DFT results

When the reaction cyclo[CH(SiI2)CHCHCHCH]* → (Cp)* + SiI2* on Si-terminated TiSi(210) (axes b < c < a) is calculated with rev-vdW-DF2 (remark: close to its periodic image, so may depend on the cell's size; the saddle is mainly another motion than the bond's breaking; further bonds break past the saddle), the Si-C bond length in the transition state (breaking bond) is 2.03 angstrom, the absolute value of the transition-state imaginary frequency, frozen slab is 23 cm^-1, the q_Bader(ads) at the TS is -1.07 e and the ΔE_ZPE‡ for the forward reaction is 0.01 eV.